First-principles data

Within TASK, O-vacancy defect near the interface of an amorphous HfO2 film on amorphous InGa3Zn2O8 (6.3 Å into the amorphous InGa3Zn2O8 from interface 1) (remark: one site in one model; shallow levels aren't counted; a nearby site is lower; a lower state of another sort isn't counted; a lower structure may be missing) is found to have a preferred charge state for a Fermi level at the valence band top of amorphous InGa3Zn2O8 of 2 e and a stable defect charge for the Fermi level at the bottom of the conduction band of amorphous InGa3Zn2O8 of 0.00 e.
A gain peak (mostly the bend of OH bonded to Hf and Si) in the infrared difference spectrum (after less before, reacting groups only, field normal to the surface, 20 cm-1 line width) of the step O-H* + HfBr4 → O-HfBr3* + HBr on α-cristobalite SiO2(101) surface with 4.9 single silanol groups per nm² (1.6 nm² cell) was studied in r²SCAN+rVV10 (remark: such values missed their lab check in r2SCAN+rVV10; the product may have lower forms), where its vibrational frequency in the harmonic approximation equals 1151 cm^-1.
Within r²SCAN-D4/SMD//B3LYP-D4, the rupture of the Si–N linkage of Si(OH)3–NHSiH3 (a molecular model of silicon nitride) by HF and H3O⁺ acting together in water (3 further explicit waters, etchant at 1 mol/L, its parts already together, associative path) (remark: this method missed its lab check) is found to have a ΔG(separated reactants → reactant complex) at 25 °C of 12.1 kJ mol⁻¹, a first transition-state free energy with respect to infinitely separated reactants (silicon–fluorine bond formation and hydrogen transfer, 25 °C) of 27.3 kJ mol⁻¹, a relative Gibbs energy of the intermediate adduct (25 °C, separated reactants taken as zero) of -18.1 kJ mol⁻¹, a Gibbs energy at 25 °C of the second transition state, where the silicon–nitrogen bond breaks, referenced to infinitely separated reactants of -5.2 kJ mol⁻¹ and a Gibbs free energy of the product complex relative to the separated reactants at 25 °C of -62.6 kJ mol⁻¹.
Within LAK on r²SCAN geometries, an O atom (bonded to 1 In, 1 Ga and 2 Zn at 1.91 to 2.29 Å) in InGaZnO4 quenched into the amorphous state at 270 K ps⁻¹ (defect-free, quenched sample 8) (remark: such values missed their lab check; a learned potential made the glass) is found to have a ¹⁷O C_Q of -4.22 MHz.
the gas-phase reaction TaI5 + H2 → TaHI4 + HI was studied in CCSD(T)//PBE0-D3(BJ) (remark: not checked against measurements), where its reaction enthalpy at 298 K equals 92.8 kJ mol⁻¹.
Within r²SCAN, Ta substituting for Cu at an extrinsic stacking fault (ESF) on (111) in Cu (copper) (space group Fm-3m) (remark: this method missed its lab check) is found to have a change in fault energy per 1% of sites, estimated for a dilute random solid solution of -0.4 mJ/m².
Within HSE06 ΔSCF on r²SCAN geometries, La at the Sr position (La(Sr)) in antiferrodistortive strontium titanium oxide (charge +1, atom: O with 2 Ti at 1.96 to 1.99 Å, 1 La at 2.58 Å and 3 Sr at 2.73 to 2.97 Å, 2.6 Å from the defect) (remark: such values missed their lab check) is found to have a ΔEB(O 1s) relative to the same site in the perfect lattice of 0.06 eV and an O 1s binding energy minus its site-averaged value in the defect-free lattice of 0.05 eV.
GaMe3 adsorbed on Ru(0001), with a quarter layer of O in hcp hollows (2×2) (coverage 0.99 per nm², intact) was studied in r²SCAN+rVV10 (remark: at best metastable, as a reacted form is lower in r2SCAN+rVV10), where its substrate deformation energy E_def,sub equals 0.07 eV, its adsorbate distortion energy equals 0.26 eV, its interaction energy (E_int) of the distorted fragments, adsorbate and surface equals -1.60 eV and its nonlocal dispersion contribution to the adsorption energy equals -0.52 eV.
an isolated pair of neutral Tc and La atoms (lowest electronic state found, positive if the La end is positive) was studied in scalar-relativistic r²SCAN, where its electric dipole moment μ(r = 0.8 Å) equals 4.30 D, its electric dipole moment μ(r = 0.9 Å) equals -2.44 D, its electric dipole moment μ(r = 1 Å) equals 1.82 D, its electric dipole moment μ(r = 1.1 Å) equals 0.77 D, its electric dipole moment μ(r = 1.2 Å) equals 0.50 D and its electric dipole moment μ(r = 1.3 Å) equals 0.77 D.
Within RPBE//rev-vdW-DF2, the reaction CNH2* → CNH* + H* on Si/Ti-terminated C54-TiSi2(131) (axes a < b < c) is found to have an energy barrier for the surface reaction from the adsorbed initial state of 1.32 eV.
Within PBE0-D3(BJ), gaseous [MoEt4]2 (remark: a ground state's spin is unsure) is found to have an energy of the quintet relative to the singlet of 0.2 kJ/mol.
Within HSE06-D3(BJ)//r²SCAN+rVV10, the reaction Si-H* + MoCl5 → Si-MoCl4* + HCl (ligand exchange on a hydrogen-ended surface) on Si(100)-(2×1):H, one H per surface dimer atom (1.18 nm² cell) (remark: not checked against measurements) is found to have an energy barrier measured from the adsorbed state of 0.63 eV, an ETS relative to separated reactants of -0.33 eV, an Eb,rev referenced to the adsorbed products of 0.66 eV and a maximum uphill energy along the full pathway through desorption, from any state to any later one of 0.63 eV.